DFT results

the gas-phase reaction Rh(CH2CHCHCH2)Cp → RhCp + CH2CHCHCH2; ωB97M-V//PBE0-D3(BJ) (remark: not checked against measurements; unsure, as CCSD(T) disagrees); reaction enthalpy Δ_rH at T = 298 K 305.1 kJ/mol
gas-phase reaction Si(OCH3)3(CH2CH2CH3) + C6H5OH → Si(OCH3)2(OC6H5)(CH2CH2CH3) + CH3OH, second reactant: a molecular model of a phenolic hydroxyl; surface modeled: an oxidised carbon mask, or a resist; PBE0-D3(BJ)//ωB97X-D3(BJ) (remark: not checked against measurements); enthalpy change of the reaction at 298 K -2.2 kJ/mol
SiH3 + H2 abstraction channel of the gas-phase H + SiH4 reaction; PW6B95-D3(BJ)//ωB97X-D3(BJ); enthalpy change of the reaction at 298 K -50.2 kJ/mol
the gas-phase reaction CF3C(O)CCOH → CF3C(O)CCO + H; RPBE//PBE0-D3(BJ) (remark: not checked against measurements); reaction enthalpy Δ_rH at T = 298 K 242.9 kJ/mol
the gas-phase ligand exchange SiBr4 + AlH(CH3)2 → SiHBr3 + Al(CH3)2Br; PBE0-D3(BJ)//ωB97X-D3(BJ) (remark: not checked against measurements); enthalpy change of the reaction at 298 K -91.5 kJ/mol
SiH2N(CH3)2 + HCl abstraction channel of the gas-phase Cl + SiH3N(CH3)2 reaction; PW6B95-D3(BJ)//ωB97X-D3(BJ); enthalpy change of the reaction at 298 K -64.5 kJ/mol
the gas-phase protolysis TaF5 + HI → TaF4I + HF; PBE0-D3(BJ)//ωB97X-D3(BJ) (remark: the same calculation in ωB97M-V missed its lab check on transition metals' reaction enthalpies); enthalpy change of the reaction at 298 K 41.7 kJ/mol
the gas-phase reaction AlH(CH3)Cl → AlH(CH3) + Cl; RPBE//PBE0-D3(BJ) (remark: not checked against measurements); reaction enthalpy Δ_rH at T = 298 K 470.2 kJ/mol